First-principles data

## Ti5GeSb2 (#140)
r2SCAN+D3(BJ)-ATM results
electronic DOS in a window of about ±0.4 eV centered on the Fermi energy: 0.800 states/eV per atom